| compound | system | functional | remark | pair binding energy for (S_O–Ta_Hf)⁵⁺ from S_O⁴⁺ + Ta_Hf¹⁺ (energy cost of separating the pair) [eV] |
|---|---|---|---|---|
| m-hafnium oxide | nearest-neighbor Ta_Hf–S_O pair | DFT-r2SCAN | S_O–Ta_Hf(+5) may not be converged; the host may rearrange around S_O–Ta_Hf(+5); a level of S_O–Ta_Hf may be missing | -0.75 |